Simulation summary

formula & space group & case & method & remark & largest shift of a host atom [Å] \\
\hline
HfZr4N5 & I4/m & neutral N interstitial, 30-atom cell & DFT-r2SCAN & - & 0.287 \\
W$_4$Se$_7$Te & P3m1 & neutral Se self-interstitial, supercell of 36 atoms & PBE+D3(BJ) & - & 1.002 \\
Mo$_2$SSe$_3$ & P3m1 & neutral S self-interstitial, supercell of 24 atoms & PBE+D3(BJ) & - & 1.482 \\
YScSi$_2$O$_7$ & C2/m & neutral Si self-interstitial, supercell of 44 atoms & DFT-r2SCAN & - & 0.938 \\
Sn$_4$Ge$_5$Si$_5$ & P1 & neutral Li in an interstitial position, supercell of 28 atoms & DFT-PBEsol & - & 0.082 \\
MgGeN2 & P3m1 & neutral Mg-on-Ge antisite, 36-atom cell & DFT-PBEsol & - & 0.180 \\
TiCrN$_2$ & P4/mmm & neutral N self-interstitial, supercell of 32 atoms & DFT-PBE & - & 0.633 \\
Ta$_2$WMoS$_8$ & Pmm2 & neutral O in an interstitial position, supercell of 24 atoms & PBE+D3(BJ) & doubtful: the cell, or its vacuum, may be too small for this result & 0.632 \\
InGa$_2$As$_3$ & P3m1 & neutral Cu in an interstitial position, supercell of 24 atoms & DFT-PBE & - & 0.150 \\
HfSSe & P3m1 & neutral Cu interstitial, 36-atom cell & PBE+D3(BJ) & - & 0.035 \\
beta-silicon nitride & - & neutral Li in an interstitial position, supercell of 28 atoms & DFT-PBE & - & 0.065 \\
YAl$_2$N$_3$ & Cmc2$_1$ & neutral Li in an interstitial position, supercell of 36 atoms & DFT-PBEsol & - & 0.201 \\
MgIn$_5$ & P$\bar{6}$2m & neutral B in an interstitial position, supercell of 36 atoms & DFT-PBE & - & 0.120 \\
CoAu$_3$ & Pm$\bar{3}$m & neutral B in an interstitial position, supercell of 32 atoms & DFT-PBEsol & - & 0.173 \\
GeSi$_5$ & I$\bar{4}$m2 & neutral Cu in an interstitial position, supercell of 30 atoms & DFT-PBEsol & - & 0.070 \\
Sc3Al2N5 & C2/m & neutral He interstitial, 30-atom cell & DFT-r2SCAN & - & 0.116 \\
In3NAs2 & P3m1 & neutral As interstitial, 24-atom cell & DFT-PBEsol & - & 1.208 \\
Zn4TeSe2S & P-42m & neutral Zn interstitial, 32-atom cell & DFT-PBEsol & - & 0.131 \\
GaAlN2 & P3m1 & neutral N interstitial, 48-atom cell & DFT-PBEsol & - & 0.703 \\
Hg2TeSe & P-4m2 & neutral H interstitial, 32-atom cell & DFT-PBE & - & 0.794 \\
WO3 & P4/nmm & neutral W interstitial, 32-atom cell & DFT-PBEsol & - & 0.576 \\
SnSi$_5$C$_6$ & Cm & neutral C self-interstitial, supercell of 24 atoms & DFT-PBE & - & 0.522 \\
TaPtS2Se2 & P-3m1 & neutral O interstitial, 24-atom cell & PBE+D3(BJ) & - & 0.486 \\
SC16 gallium arsenide & - & neutral Li in an interstitial position, supercell of 32 atoms & DFT-PBEsol & - & 0.343 \\